DFT results

ordered Hf₀.₂₅Ti₀.₇₅O₂ (C2/m), under +2.4% shear between [001] and [010]; HSE06 hybrid DFT; theoretical minimum direct band gap 3.405 eV
ordered W₀.₈Mo₀.₂N (Cm), pressurized to 12 GPa; revPBE; electronic DOS in a window of about ±0.2 eV centered on the Fermi energy 0.523 states/eV per atom
La₅YO₉ (R3), +3.6% biaxial strain parallel to (0001); r2SCAN meta-GGA; conduction-band effective mass 1.15 m0
Na₂GeWSe₆ (R3); PET-OMat-S (machine-learned potential); lowest optical phonon frequency at Γ (imaginary shown as negative) -43.75 1/cm
FeCoNi₂ (Pmma), +1.6% biaxial strain parallel to (001); DFT (PBEsol); electronic DOS in a window of about ±0.2 eV centered on the Fermi energy 0.740 states/eV per atom; DOS spin polarization near EF -54.94 %; largest single-site spin moment (m_max) 2.712 μ_B; direction-averaged in-plane stress σip (positive for tension) 6.857 GPa
Sn₄C₃Ge (Amm2); r2SCAN meta-GGA; formation energy per atom 0.77 eV atom⁻¹
SnGeTi₂O₈ (Pmmm), -0.8% [001] uniaxial strain; rigid-ion Morse (force field); mean atomic volume 10.5 Å³/atom
TiHf₂NbO₈ (Pmmm), (100) plane strained biaxially by +2.4%, remaining dimensions unchanged; SCAN; largest single-site spin moment (m_max) 0.428 μ_B
chalcopyrite cadmium tin phosphide; DFT-LDA; mean atomic volume 24.4 Å³/atom
antiperovskite Ca₃NBi (Pm3̄m); PET-OMAD-S (machine-learned potential) (remark: without LO-TO splitting); highest-frequency Γ mode without LO–TO splitting 312 1/cm
GaAlPAs (Pmm2), -2.4% [010] uniaxial strain; DFT (PBEsol) (remark: without LO-TO splitting); highest-frequency Γ mode without LO–TO splitting 431 1/cm
ordered MoS₀.₅Se₁.₅, isolated sheet, under an in-plane biaxial strain of +0.75%; GFN1-xTB (tight binding); lowest optical phonon frequency at Γ (imaginary shown as negative) 90.80 1/cm
ordered TiS₁.₅Te₀.₅ (P3m1), +1% biaxial strain parallel to (0001); DFT-LDA; theoretical band gap Eg 0.00 eV
Nb4SeTe7 (Pm); rVV10; crystallographic density Dx 6.721 g/cc; average distance from each atom to its closest neighbor 2.776 Å; unit-cell edge length a 6.427 Å; b lattice parameter 3.706 Å; length of lattice vector c 13.94 Å; angle between the a and c axes of the conventional cell 91.74 degrees
titanium orthosilicate (Fmmm); DFT-LDA; theoretical band gap Eg 3.32 eV
NaCdVF₆ (P3̄1c); PBE+U; mean atomic volume 14.0 Å³/atom
IrAgCuIn (Pmmm); LAK; theoretical band gap Eg 0.00 eV
HfSi₅N₈ (I4̄), -1.6% [001] uniaxial strain; DFT (PBEsol); mean atomic volume 10.4 Å³/atom
ordered Ga₀.₅Al₀.₅Sb (P3m1); B3PW91; theoretical minimum direct band gap 0.945 eV
MnFeCo₂ (P2/m); DFT (PBE); formation energy per atom 0.06 eV atom⁻¹
half-Heusler LiMgP (F-43m), +1% uniaxial strain along [110], other dimensions held; DFT (PBEsol) (remark: without LO-TO splitting); highest-frequency Γ mode without LO–TO splitting 346 1/cm
ordered InP₀.₂₅Sb₀.₇₅ (P3m1); SCAN; theoretical band gap Eg 0.00 eV
MgCdGa4O8 (F-43m); GFN1-xTB (tight binding); G_VRH 31.13 GPa; isotropic Young's modulus in the Voigt–Reuss–Hill (VRH) scheme 83.93 GPa; c11 114.8 GPa; c12 80.85 GPa; c44 46.66 GPa; ν_VRH 0.348
TiGe₂O₆ (C2), +1.5% biaxial strain parallel to (001); WC; mean atomic volume 14.8 Å³/atom